Formula & Space group & Theory & Electronic density of states near the Fermi level (within about 0.2 eV) [states/eV per atom] & G_VRH [GPa] & Isotropic Young's modulus in the Voigt–Reuss–Hill (VRH) scheme [GPa] & Elastic tensor component C11 [GPa] & Elastic tensor component C12 [GPa] & Elastic tensor component C13 [GPa] \\
\hline
V2RhSi2 & P4/mbm & DFT (PBEsol) & 0.802 & 113.3 & 287.7 & 377.0 & 153.8 & 156.9 \\